Calculations on Al substituting for Zn (site 1 of 3) in Mg3Zn3S4Se2 (Cm) (11.1% Al) with hybrid DFT (HSE06) yield a calculated HOMO-LUMO gap of 0.000 eV.

Calculations on a Se_Sb center (site 1 of 4) in AlIn3As2Sb2 (Cm) (1 in 8) with DFT (PBEsol) yield a calculated HOMO-LUMO gap of 0.000 eV.

Calculations on a Bi_S center (site 2 of 2) in Ga2In2SSe3 (P1) (1 in 4) with DFT-LDA yield a calculated HOMO-LUMO gap of 0.000 eV.

Calculations on a Cd_Ag center (site 2 of 2) in NbAg3Se2Te2 (Cmm2) (1 in 12) with revPBE0 yield a calculated HOMO-LUMO gap of 1.044 eV, a M_tot per cell of 1 Bohr magnetons and a max. atomic spin moment ms of 0.393 Bohr magnetons.

With HSE06+D3(BJ), we obtain for a V_S (q = 0) center (site 4 of 6) in Sn3TiS6Se2 (P3m1) (36-atom cell) a calculated HOMO-LUMO gap of 0.133 eV, a M_tot per cell of 2 Bohr magnetons and a max. atomic spin moment ms of 0.556 Bohr magnetons.

Calculations on Re substituting for Ge in pyrite-type GeN2 (Pa-3) (1 in 8) with DD-PBE0 yield a calculated HOMO-LUMO gap of 1.129 eV, a M_tot per cell of 3 Bohr magnetons and a max. atomic spin moment ms of 1.685 Bohr magnetons.

Calculations on a V_Be (q = 0) center in Be4KAs3 (P4/mmm) (32-atom cell) with DFT (PBEsol) yield a calculated HOMO-LUMO gap of 0.000 eV.

With B3PW91, we obtain for a neutral Ga vacancy in LiGaI4 (I-4) (48-atom cell) a calculated HOMO-LUMO gap of 1.645 eV, a M_tot per cell of 1 Bohr magnetons and a max. atomic spin moment ms of 0.359 Bohr magnetons.

Calculations on Sr6SiSn2 (P31m) with DFT (r2SCAN) (remark: doubtful: the k-points may have missed a band edge, or a crossing of bands) yield a calculated HOMO-LUMO gap of 0.015 eV.

Calculations on a Ni_B center in wurtzite boron nitride (1 in 36) with DD-RSH-CAM yield a calculated HOMO-LUMO gap of 4.389 eV, a M_tot per cell of 3 Bohr magnetons and a max. atomic spin moment ms of 2.107 Bohr magnetons.

With DFT (PBEsol), we obtain for a V_S (q = 0) center (site 4 of 4) in Pb4Mg4S7Se (C2/m) (32-atom cell) a calculated HOMO-LUMO gap of 0.314 eV.

Calculations on a Tl_In center in AlGa3In2Sb6 (P-4m2) (12.5% Tl) with DFT (PBEsol) (remark: doubtful: the k-mesh, or the interpolation on it, may be too coarse) yield a calculated HOMO-LUMO gap of 0.000 eV.

With DFT (PBEsol), we obtain for a V_Zn (q = 0) center (site 1 of 2) in ZnMgO2 (C222) (24-atom cell) a calculated HOMO-LUMO gap of 0.000 eV.

Calculations on an As_Se center (site 3 of 3) in In4Se3S (P63mc) (1 in 18) with DFT-LDA yield a calculated HOMO-LUMO gap of 0.000 eV.

Calculations on a V_As (q = 0) center (site 2 of 4) in Ga3PAs2 (Pm) (24-atom cell) with DFT (PBEsol) yield a calculated HOMO-LUMO gap of 0.000 eV.

With LC-ωPBE, we obtain for Re substituting for Ge in Ag2CdGeS4 (Pmn21) (1 in 4) a calculated HOMO-LUMO gap of 6.136 eV, a M_tot per cell of 1 Bohr magnetons and a max. atomic spin moment ms of 0.612 Bohr magnetons.

With hybrid DFT (HSE06), we obtain for a Ti_Al center in chalcopyrite silver aluminum sulfide (I-42d) (1 in 8) a calculated HOMO-LUMO gap of 2.194 eV, a M_tot per cell of 1 Bohr magnetons and a max. atomic spin moment ms of 0.873 Bohr magnetons.

Calculations on an In_Ge center in Sn4GeTe5 (I4) (1 in 4) with LAK yield a calculated HOMO-LUMO gap of 0.000 eV.

With PBE0-1/3, we obtain for a Cl_S center in stannite copper zinc germanium sulfide (I-42m) (5% Cl) a calculated HOMO-LUMO gap of 2.281 eV, a M_tot per cell of 1 Bohr magnetons and a max. atomic spin moment ms of 0.243 Bohr magnetons.

Calculations on Ti-site vanadium in magnesium orthotitanate (Pbam) (1 in 4) with hybrid DFT (HSE06) yield a calculated HOMO-LUMO gap of 3.063 eV, a M_tot per cell of 1 Bohr magnetons and a max. atomic spin moment ms of 0.854 Bohr magnetons.

With WC, we obtain for a H_i (q = 0) center in Zn8CdMgTe10 (P1) (40-atom cell) a calculated HOMO-LUMO gap of 0.000 eV.

Calculations on a Si_V center in WV2HfO10 (P4) (1 in 4) with DFT (r2SCAN) yield a calculated HOMO-LUMO gap of 0.000 eV.

Calculations on an Al_Zn center (site 3 of 4) in Zn4Mg3Se7 (R3m) (25% Al) with hybrid DFT (HSE06) yield a calculated HOMO-LUMO gap of 0.000 eV.

With DD-RSH-CAM+SOC, we obtain for a Se_S center (3-fold site) in Bi4As2S3 (P-3m1) (1 in 12) a calculated HOMO-LUMO gap of 0.067 eV.